compound; case; functional; remark; distance between the sulfur solute and its closest molybdenum neighbor [Å]; distance between the sulfur solute and its closest titanium neighbor [Å]; q_Bader of the S solute [e]; site volume of the S solute from Voronoi tessellation [Å³]
S at the coincidence interface of Mo(110) with TiN(001); most stable site, one solute atom per 0.84 nm², matched at 12:10 surface cells, rotated by 26.2°, TiN strained by -1.9% and -4.1%; DFT-r2SCAN; an idealized interface, with no sites tried inside the TiN; 2.37; 2.52; -1.42; 12.2